crystal & symmetry & functional & mean atomic volume [A^3/atom] \\
\hline
NiCu2O2 & C2/c & r2SCAN+U & 12.5 \\
Pa3Si & Pm-3n & r2SCAN meta-GGA & 23.5 \\